DFT results

HSE06 hybrid DFT gives O vacancy with 2 added H atoms near the amorphous Al₂O₃/amorphous InGa₃Zn₂O₈ interface (5.2 Å from interface 1 on the amorphous Al₂O₃ side) (remark: one site in one model; a metastable level; this method missed its lab check) a thermodynamic charge-state transition energy (+1/0) measured from the valence band top of amorphous InGa₃Zn₂O₈ of 2.03 eV.